Computed values

Al5 Rh1 [I4/mcm, No. 140], Ag_Rh, with 12.5% silver by r2SCAN meta-GGA => near-Fermi-level density of states (DOS, window half-width ≈ 0.4 eV) 0.288 states/eV per atom